Relaxed structures from a DFT study of Be on Al's site at the Al core of the perfect 60° dislocation in AlAs (F-43m)

They can include metastable forms and reference structures, such as a clean host or a free molecule. Learned potentials proposed many of the starting structures, and made any amorphous part.

The defect in the dipole's cell (Al287As288Be, charge +1), relaxed in r2SCAN:
576
Lattice="18.933 -19.7561 -0.9002 22.6942 19.7561 0.4501 0 0 16.0645" pbc="T T T"
As 23.022 -3.705 -0.025
Al 18.334 -2.866 -0.032
Al 25.327 -2.872 -0.024
As 20.887 -6.982 0.148
Al 23.194 -6.168 0.117
As 16.093 -3.737 0.069
As 30.255 -3.543 0.112
As 20.662 -16.872 0.226
Al 23.042 -16.041 0.217
As 23.204 -13.573 0.238
Al 25.565 -12.785 0.244
As 25.611 -10.295 0.214
Al 27.952 -9.474 0.244
Al 20.952 -9.442 0.217
As 27.941 -6.96 0.17
Al 16.271 -6.178 0.223
Al 30.272 -6.078 0.223
Al 16.219 -15.968 0.295
As 16.315 -13.534 0.347
Al 18.624 -12.715 0.276
As 18.646 -10.265 0.273
Al 14.076 -9.47 0.402
As 14.012 -7.046 0.406
Al 11.62 -3.002 0.434
As 11.115 -0.622 0.357
As 11.788 -10.285 0.53
Al 32.666 -2.816 0.504
Al 9.46 -6.369 0.638
As 40.43 -0.429 0.635
As 7.141 -7.062 0.747
Al 36.35 0.665 0.701
As 9.446 -3.986 0.765
Al 30.55 0.68 0.793
As 36.576 3.038 0.828
Al 5.157 -2.844 0.901
Al 34.498 7.066 0.925
As 32.841 -0.345 1.004
Al 32.239 3.953 0.985
As 32.191 6.346 1.03
As 5.733 -0.43 1.094
Al 8.179 0.341 1.089
Al 1.199 0.453 1.071
As 8.855 2.755 1.137
As 30.022 3.043 1.086
Al 29.85 10.283 1.124
Al 11.363 3.457 1.246
As 11.335 6.004 1.227
Al 27.603 7.066 1.191
As 13.674 9.446 1.236
As 27.553 9.49 1.215
Al 25.498 3.732 1.334
As 25.347 6.179 1.292
Al 13.667 6.925 1.292
As 20.684 9.452 1.331
Al 16.016 10.276 1.308
Al 22.992 10.289 1.304
As 23.044 12.749 1.341
As 16.077 12.772 1.316
Al 25.352 13.606 1.3
As 16.26 2.845 1.417
As 23.251 2.859 1.444
Al 18.57 3.689 1.445
As 18.418 6.157 1.362
Al 20.728 6.986 1.353
Al 18.438 13.565 1.36
As 18.634 16.04 1.427
As 25.526 16.061 1.386
Al 21.016 16.884 1.432
As 14.418 -0.521 1.52
As 28.487 -0.363 1.614
Al 16.664 0.394 1.619
As 21.387 -0.431 1.7
Al 23.657 0.421 1.681
As 19.524 -3.705 1.999
As 26.61 -3.659 2.028
Al 21.803 -2.871 1.955
As 24.401 -6.978 2.14
Al 19.71 -6.159 2.149
Al 14.916 -2.907 2.057
Al 28.944 -2.791 2.056
Al 19.568 -16.025 2.247
Al 22.064 -12.738 2.248
As 22.111 -10.27 2.227
Al 24.44 -9.458 2.214
As 17.428 -6.999 2.232
Al 26.727 -6.145 2.161
As 17.227 -16.887 2.293
As 19.733 -13.566 2.279
As 29.123 -10.336 2.269
Al 17.5 -9.446 2.288
As 31.473 -6.907 2.266
Al 15.203 -12.717 2.376
As 15.21 -10.283 2.398
Al 12.863 -6.254 2.431
Al 33.846 -6.131 2.413
As 12.737 -3.837 2.422
As 33.979 -3.629 2.456
Al 36.417 -2.878 2.519
Al 10.633 -9.524 2.56
As 10.603 -7.123 2.621
As 36.95 -0.434 2.717
Al 39.389 0.446 2.664
Al 6.05 -6.216 2.776
Al 8.439 -3.101 2.81
As 6.125 -3.782 2.886
Be 33.139 0.814 2.879
As 33.231 2.987 2.95
Al 35.49 3.829 2.889
As 35.597 6.244 2.919
As 9.005 -0.729 3.114
As 2.274 -0.41 3.07
Al 4.665 0.441 3.098
As 5.242 2.869 3.122
Al 7.679 3.624 3.142
Al 28.841 3.816 3.124
Al 31.041 7.102 3.058
As 31.003 9.509 3.111
As 7.789 6.116 3.158
As 28.774 6.246 3.158
Al 10.165 6.893 3.218
Al 12.508 10.316 3.228
Al 26.418 10.313 3.232
As 12.669 2.732 3.284
As 26.646 2.893 3.344
As 14.891 6.128 3.32
Al 24.187 7.004 3.305
As 17.193 9.452 3.323
As 24.133 9.457 3.302
Al 19.524 10.273 3.34
As 26.44 12.751 3.292
Al 13.132 0.267 3.429
Al 14.998 3.641 3.389
Al 22.068 3.705 3.436
As 21.902 6.162 3.362
Al 17.22 6.97 3.358
As 19.586 12.745 3.364
Al 21.918 13.58 3.358
As 22.115 16.043 3.43
Al 24.459 16.913 3.408
As 19.785 2.864 3.471
Al 27.193 0.504 3.593
As 17.896 -0.434 3.67
As 24.934 -0.42 3.692
Al 20.167 0.416 3.666
As 23.03 -3.697 3.992
Al 18.334 -2.865 3.984
Al 25.338 -2.863 3.992
Al 23.197 -6.163 4.133
As 16.093 -3.736 4.085
As 30.346 -3.443 4.138
As 20.669 -16.873 4.245
Al 23.046 -16.038 4.234
As 25.623 -10.283 4.23
Al 20.948 -9.447 4.233
As 20.889 -6.983 4.164
As 27.971 -6.929 4.187
Al 16.27 -6.177 4.24
Al 30.304 -6.006 4.245
Al 16.145 -16.032 4.312
As 23.209 -13.569 4.255
Al 25.57 -12.777 4.26
Al 18.605 -12.736 4.294
As 18.641 -10.279 4.289
Al 27.965 -9.452 4.26
As 16.298 -13.581 4.365
Al 14.074 -9.47 4.42
As 14.011 -7.046 4.423
Al 11.62 -3.002 4.449
As 11.115 -0.622 4.372
As 11.785 -10.284 4.55
Al 32.861 -2.724 4.464
Al 9.459 -6.368 4.654
As 40.453 -0.436 4.651
As 33.445 -0.289 4.708
Al 35.874 0.48 4.739
As 7.14 -7.061 4.762
As 9.445 -3.986 4.78
As 36.527 2.873 4.838
Al 5.154 -2.844 4.918
Al 34.492 7.066 4.947
Al 32.22 3.925 4.989
As 32.189 6.329 5.036
As 5.726 -0.429 5.111
Al 8.173 0.342 5.106
Al 1.208 0.452 5.084
As 29.966 3.097 5.129
Al 29.849 10.284 5.137
As 8.855 2.756 5.154
As 11.336 6.005 5.244
Al 27.603 7.063 5.173
As 27.552 9.488 5.216
Al 11.363 3.458 5.263
As 25.347 6.178 5.303
Al 13.668 6.927 5.309
As 13.675 9.449 5.253
As 20.684 9.453 5.347
Al 16.017 10.281 5.322
Al 22.993 10.29 5.318
As 16.076 12.777 5.326
Al 25.35 13.607 5.316
As 16.261 2.846 5.432
Al 25.486 3.731 5.356
As 18.419 6.159 5.377
Al 20.729 6.987 5.368
As 23.041 12.752 5.357
Al 18.435 13.578 5.371
As 18.621 16.053 5.43
As 25.523 16.062 5.404
Al 21.009 16.884 5.444
As 14.418 -0.52 5.535
As 23.241 2.857 5.453
Al 18.571 3.69 5.458
Al 16.665 0.394 5.633
As 21.395 -0.431 5.699
As 28.306 -0.375 5.698
Al 23.669 0.42 5.657
As 19.523 -3.705 6.014
As 26.626 -3.659 6.04
Al 21.803 -2.872 5.968
Al 14.916 -2.905 6.073
Al 28.967 -2.776 6.081
Al 30.259 0.924 6.124
As 22.111 -10.271 6.243
Al 24.441 -9.457 6.229
As 17.428 -7.001 6.246
As 24.405 -6.977 6.155
Al 19.71 -6.16 6.164
Al 26.731 -6.141 6.173
As 17.223 -16.897 6.3
Al 19.558 -16.029 6.258
As 19.731 -13.57 6.293
Al 22.062 -12.739 6.263
As 29.126 -10.33 6.285
Al 17.499 -9.448 6.302
As 31.478 -6.895 6.28
Al 15.202 -12.722 6.386
As 15.212 -10.287 6.412
Al 12.863 -6.251 6.447
Al 33.851 -6.125 6.429
As 12.737 -3.835 6.439
As 34.007 -3.634 6.475
Al 10.633 -9.517 6.576
As 10.604 -7.118 6.637
Al 36.44 -2.86 6.555
As 37 -0.434 6.679
Al 39.378 0.436 6.664
Al 6.05 -6.216 6.793
Al 8.438 -3.101 6.826
As 6.124 -3.782 6.902
Al 32.669 0.717 6.851
Al 35.535 3.808 6.866
As 35.602 6.23 6.93
As 33.25 3.076 6.986
As 9.005 -0.728 7.129
As 2.268 -0.41 7.093
Al 4.66 0.441 7.117
As 5.242 2.869 7.14
Al 28.788 3.932 7.117
Al 31.043 7.108 7.06
As 31.004 9.515 7.124
Al 7.679 3.626 7.159
As 7.791 6.119 7.174
As 28.747 6.332 7.185
Al 10.166 6.897 7.234
Al 12.509 10.326 7.242
Al 26.42 10.307 7.244
As 12.671 2.733 7.3
As 14.893 6.129 7.336
Al 24.189 7.007 7.318
As 17.193 9.456 7.338
As 24.133 9.459 7.317
As 26.44 12.747 7.306
Al 13.132 0.268 7.444
As 26.63 2.902 7.37
Al 15.001 3.642 7.405
As 21.904 6.162 7.377
Al 17.221 6.973 7.374
Al 19.523 10.279 7.356
As 19.58 12.752 7.379
Al 21.915 13.583 7.375
As 22.106 16.046 7.448
Al 24.452 16.915 7.425
As 19.784 2.864 7.486
Al 22.065 3.703 7.452
Al 27.045 0.48 7.642
As 17.899 -0.434 7.681
As 24.824 -0.439 7.726
Al 20.172 0.417 7.672
As 23.025 -3.707 8.005
Al 18.333 -2.866 7.998
Al 25.331 -2.871 7.999
Al 23.194 -6.171 8.147
As 16.092 -3.737 8.1
Al 23.041 -16.039 8.249
As 25.622 -10.283 8.245
Al 20.946 -9.45 8.248
As 20.885 -6.988 8.179
As 27.972 -6.928 8.203
As 30.355 -3.438 8.163
As 20.662 -16.875 8.258
Al 16.15 -16.038 8.321
As 23.207 -13.57 8.27
Al 25.569 -12.777 8.275
Al 18.604 -12.739 8.308
As 18.64 -10.282 8.304
Al 27.965 -9.451 8.276
Al 16.27 -6.178 8.254
Al 30.306 -6.007 8.261
As 16.299 -13.586 8.377
Al 14.074 -9.471 8.432
As 14.012 -7.047 8.437
As 11.115 -0.62 8.388
Al 11.62 -3 8.465
Al 32.881 -2.771 8.49
As 11.786 -10.287 8.562
Al 9.459 -6.365 8.67
As 40.432 -0.429 8.674
Al 35.97 0.442 8.711
As 7.141 -7.061 8.778
As 9.445 -3.983 8.796
As 33.605 -0.385 8.786
As 36.541 2.858 8.842
Al 5.152 -2.845 8.934
Al 32.193 3.966 9.004
Al 34.495 7.063 8.952
As 5.728 -0.43 9.127
Al 8.175 0.341 9.122
Al 1.192 0.45 9.107
As 29.928 3.148 9.101
As 32.18 6.36 9.056
As 8.856 2.756 9.169
Al 27.589 7.087 9.215
As 27.548 9.506 9.244
Al 29.85 10.284 9.154
Al 11.364 3.458 9.278
As 11.336 6.006 9.258
As 25.34 6.186 9.326
Al 13.668 6.928 9.323
As 13.676 9.451 9.267
Al 16.017 10.284 9.34
Al 22.993 10.291 9.335
As 16.075 12.779 9.347
Al 25.349 13.605 9.331
As 16.264 2.846 9.449
Al 25.474 3.741 9.375
As 18.421 6.16 9.394
Al 20.731 6.989 9.384
As 20.683 9.456 9.363
As 23.04 12.752 9.374
Al 18.435 13.578 9.395
As 25.519 16.061 9.419
As 14.421 -0.52 9.55
As 23.232 2.861 9.476
Al 18.573 3.691 9.476
As 18.625 16.049 9.465
Al 21.007 16.889 9.469
Al 16.669 0.394 9.648
As 21.362 -0.437 9.725
As 28.263 -0.382 9.691
Al 23.622 0.422 9.697
Al 30.254 0.906 9.894
As 19.519 -3.709 10.029
Al 21.797 -2.876 9.981
As 26.613 -3.664 10.053
Al 14.917 -2.905 10.088
Al 28.949 -2.778 10.086
Al 24.44 -9.46 10.244
As 24.4 -6.981 10.17
Al 19.707 -6.164 10.179
Al 26.726 -6.147 10.187
As 17.223 -16.897 10.318
Al 19.559 -16.029 10.274
As 19.73 -13.571 10.309
Al 22.061 -12.741 10.278
As 22.109 -10.273 10.258
As 29.125 -10.334 10.3
Al 17.497 -9.451 10.316
As 17.425 -7.004 10.262
As 31.476 -6.903 10.297
Al 15.2 -12.725 10.393
As 15.21 -10.29 10.425
Al 12.864 -6.251 10.461
Al 33.85 -6.139 10.457
As 12.738 -3.835 10.454
As 33.999 -3.649 10.526
Al 10.634 -9.518 10.588
Al 36.432 -2.864 10.583
As 10.604 -7.119 10.652
As 36.969 -0.432 10.739
Al 39.364 0.437 10.697
Al 6.051 -6.216 10.809
Al 8.439 -3.1 10.842
Al 32.604 0.71 10.774
Al 35.528 3.805 10.849
As 6.125 -3.782 10.917
As 35.599 6.226 10.938
As 33.244 3.057 10.973
As 9.007 -0.728 11.145
As 2.269 -0.411 11.107
Al 4.661 0.44 11.132
Al 28.783 3.909 11.138
Al 31.04 7.114 11.086
As 31.003 9.519 11.145
As 5.241 2.868 11.154
Al 7.679 3.625 11.174
As 7.79 6.117 11.189
As 28.75 6.315 11.209
Al 10.165 6.894 11.249
As 12.671 2.732 11.316
Al 24.186 7.008 11.343
As 24.132 9.46 11.337
Al 12.509 10.319 11.256
Al 26.416 10.316 11.27
As 26.44 12.754 11.325
As 26.622 2.903 11.39
Al 15.001 3.641 11.42
As 14.893 6.128 11.35
As 21.902 6.163 11.397
Al 17.221 6.974 11.391
As 17.192 9.458 11.358
Al 19.523 10.278 11.374
As 19.58 12.751 11.402
Al 21.914 13.583 11.393
Al 24.451 16.913 11.444
Al 13.134 0.268 11.46
As 19.785 2.865 11.508
Al 22.067 3.706 11.478
As 22.104 16.046 11.469
Al 27.04 0.486 11.648
As 17.892 -0.435 11.703
As 24.821 -0.439 11.743
Al 20.162 0.417 11.701
As 23.016 -3.71 12.02
Al 18.333 -2.867 12.015
Al 25.318 -2.873 12.012
As 16.092 -3.737 12.116
As 20.882 -6.99 12.194
As 27.961 -6.939 12.218
Al 23.189 -6.173 12.162
As 30.322 -3.464 12.172
As 20.667 -16.874 12.273
Al 16.155 -16.03 12.331
Al 23.045 -16.04 12.265
As 23.207 -13.571 12.285
Al 25.569 -12.781 12.291
Al 18.604 -12.737 12.322
As 18.638 -10.282 12.319
As 25.619 -10.288 12.261
Al 20.945 -9.451 12.264
Al 27.961 -9.46 12.292
Al 16.27 -6.178 12.27
Al 30.295 -6.029 12.275
As 16.295 -13.58 12.39
Al 14.075 -9.469 12.446
As 11.117 -0.621 12.403
As 14.011 -7.046 12.453
Al 11.621 -3.001 12.481
Al 32.818 -2.798 12.522
As 11.787 -10.284 12.575
Al 9.46 -6.367 12.686
As 40.444 -0.435 12.687
Al 35.877 0.493 12.723
As 7.141 -7.059 12.796
As 9.446 -3.984 12.812
As 33.42 -0.357 12.818
As 36.531 2.876 12.844
Al 5.156 -2.845 12.949
Al 32.227 3.951 13.003
Al 34.498 7.067 12.959
As 5.728 -0.43 13.143
Al 8.175 0.341 13.138
Al 1.204 0.451 13.123
As 29.965 3.141 13.117
As 32.188 6.347 13.073
As 8.855 2.755 13.185
Al 27.592 7.079 13.235
Al 29.85 10.286 13.174
Al 11.363 3.456 13.294
As 11.336 6.004 13.274
As 25.343 6.18 13.347
Al 13.668 6.924 13.339
As 13.676 9.445 13.281
As 27.55 9.501 13.262
Al 25.493 3.734 13.413
As 18.419 6.158 13.41
Al 20.729 6.987 13.403
As 20.684 9.453 13.379
Al 16.016 10.282 13.362
Al 22.993 10.291 13.353
As 16.071 12.781 13.379
As 23.042 12.751 13.39
Al 18.432 13.576 13.416
Al 25.351 13.606 13.351
As 25.524 16.061 13.435
As 16.261 2.846 13.466
As 23.245 2.862 13.5
Al 18.571 3.69 13.494
As 18.611 16.052 13.498
Al 21.002 16.884 13.491
As 14.419 -0.521 13.568
As 21.373 -0.434 13.747
As 28.258 -0.407 13.682
Al 16.665 0.394 13.669
Al 23.637 0.424 13.722
As 19.52 -3.707 14.046
Al 21.799 -2.874 14.001
Al 30.164 0.954 14.032
As 26.592 -3.675 14.066
Al 14.917 -2.906 14.105
Al 28.923 -2.814 14.098
As 24.393 -6.986 14.186
Al 19.709 -6.161 14.195
Al 26.717 -6.158 14.202
As 17.223 -16.884 14.332
Al 19.566 -16.025 14.287
As 19.731 -13.567 14.324
Al 22.062 -12.741 14.293
As 22.107 -10.273 14.274
As 29.122 -10.339 14.317
Al 24.437 -9.464 14.26
Al 17.499 -9.447 14.332
As 17.426 -7.001 14.278
As 31.472 -6.917 14.309
Al 15.204 -12.716 14.408
As 15.209 -10.283 14.441
Al 12.865 -6.252 14.478
Al 33.835 -6.123 14.483
As 12.738 -3.836 14.471
Al 10.636 -9.52 14.606
As 33.944 -3.612 14.578
Al 36.397 -2.883 14.617
As 10.605 -7.12 14.669
As 36.935 -0.428 14.71
Al 39.384 0.45 14.695
Al 6.051 -6.216 14.826
As 6.126 -3.782 14.934
Al 8.44 -3.102 14.858
Al 32.668 0.737 14.9
Al 35.549 3.827 14.852
As 33.261 3.071 15.006
As 35.596 6.242 14.954
As 2.273 -0.41 15.125
Al 4.665 0.44 15.149
Al 31.047 7.109 15.104
As 9.007 -0.729 15.16
As 5.241 2.868 15.171
Al 7.679 3.623 15.19
Al 28.849 3.905 15.196
As 7.789 6.115 15.206
As 28.76 6.311 15.224
As 31.007 9.515 15.161
As 12.669 2.731 15.332
Al 10.164 6.89 15.265
Al 12.509 10.308 15.271
Al 26.419 10.31 15.288
As 26.442 12.749 15.342
As 26.676 2.885 15.408
Al 14.999 3.64 15.437
As 14.891 6.128 15.368
As 21.903 6.162 15.413
Al 17.22 6.969 15.407
Al 24.187 7.008 15.359
As 17.193 9.451 15.372
As 24.132 9.459 15.353
Al 19.524 10.272 15.389
As 19.586 12.744 15.413
Al 21.918 13.579 15.409
Al 13.132 0.267 15.477
As 19.784 2.864 15.523
Al 22.067 3.704 15.494
As 22.115 16.042 15.481
Al 24.459 16.914 15.458
As 17.897 -0.434 15.721
Al 20.169 0.417 15.721
Al 27.088 0.45 15.701
As 24.848 -0.438 15.768
